Formula	Theory	Calculated density [g/cm^3]	Decomposition energy (negative if stable) [meV/atom]	DOS at the Fermi level [per eV per atom]
double perovskite BaNdMn2O6	PBE	6.81	32	0.10